First-principles data

PBE0-D3(BJ) on r2SCAN+rVV10 geometries gives the reaction Si-Si + H2S → Si-SH + H-Si of one molecule with one Si-Si bond in hydrogenated amorphous silicon carbide (SiC:H) with 42% H (modelled as Si40C44H60) (at one 2.31 Å bond picked as typical, with the attacked Si bonded to 1 H, 2 C and 1 Si, and the leaving Si to 2 C and 2 Si at angles of 103°, 113° and 114° to the bond) (remark: not checked against measurements; the glass is a bond-switching model) an energy of the molecule beside the bond before it reacts (relative to the free gas and the empty glass) of 0.11 eV.

PBE0-D3(BJ) on r2SCAN+rVV10 geometries predicts that the reaction Si-O + NH3 → Si-NH2 + H-O of one molecule with one Si-O bond in amorphous SiOₓ with x = 1.5 (modelled as Si44O66) (at one 1.63 Å bond picked for a low transition state, with the attacked Si bonded to 3 O and 1 Si, and the leaving O to 2 Si at an angle of 157° to the bond) (remark: not checked against measurements; the glass is a bond-switching model) has an energy of the molecule beside the bond before it reacts (relative to the free gas and the empty glass) of -0.35 eV.